In2Ga5AlP8 in P3m1 by PBEsol (remark: doubtful) -> static dielectric constant 13
Hg3ZnSe2Te2 in Amm2 by HSE06 -> volume 31 Å³ per atom
LiBa4B3N6 in Im-3m by HSE06 -> calculated band gap 3.3 eV
Ta2ZrV2N5 in P3m1 by r2SCAN -> density 10.18 g/cm³, mean distance to the nearest neighbour 2.150 Å, lattice constant a 2.903 Å, lattice constant c 13.98 Å, mean distance from the Zr site to its 6 nearest neighbours 2.290 Å
chalcopyrite ZnSiP2, +1.5% biaxial strain in the (001) plane by HSE06 -> calculated smallest direct gap 1.843 eV; vs experiment: unstrained ZnSiP2 (I-42d): smallest direct gap 3.03 eV (80 K, thermoreflection)
Y2ScRh3 in P4/mmm by PET-OMAD-S (machine-learned potential) -> lowest optical phonon at the zone centre (negative if imaginary) 71.90 cm⁻¹
In5GaP5As in P3m1, +2% biaxial strain in the (11-20) plane, other dimensions held by r2SCAN -> lowest optical phonon at the zone centre (negative if imaginary) 34.34 cm⁻¹
VTiTaO6 in P42nm by MS0 -> magnetic moment 0.2 μB per atom
Ag2TaAsO6 in P-1 by HSE06 -> calculated smallest direct gap 3.439 eV
Sr3In2SnGe in Imm2 by r2SCAN -> lowest optical phonon at the zone centre (negative if imaginary) 34.49 cm⁻¹
IrAg2In3 in P2/m by SCAN+rVV10 -> volume 19 Å³ per atom
Ca2MoCuN2 in Pmmm by PBEsol (remark: doubtful: two programs disagree under PBEsol) -> density of states within about 0.2 eV of the Fermi level 0.650 states/eV per atom, largest spin moment on one atom 0.760 μB
CsKNaSb in P-3m1, -1.5% uniaxial strain along [11-20] by HSE06 -> lattice constant a 5.693 Å, lattice constant c 12.06 Å, density 3.139 g/cm³, mean distance to the nearest neighbour 3.510 Å, shortest distance from Cs to its first shell of neighbours 3.870 Å, longest distance from Cs to its first shell of neighbours 4.480 Å
PbLaAgSeTe2 in Cmcm by LDA -> hole mass (harmonic mean over directions) 0.576 m_e
RbK2NaCl4 in P2/m by HSE06 -> transverse speed of sound in a polycrystal 2.081 km/s, elastic Debye temperature 219.5 K
AgCuAl2 in Cm by PBEsol -> bulk modulus 111 GPa